At the DFT-r2SCAN level, Ti3Rh2Ir [P4/mmm] shows an interband ε2 averaged over 800–2500 nm of 33.